Computed values

Calculations on NbVO5 (space group Pmn21) with PBEsol (remark: doubtful: it includes the strain energy of another functional's geometry) yield a formation energy referenced to the Pmmn phases of V2O5 and Nb2O5 of 20.93 meV/atom.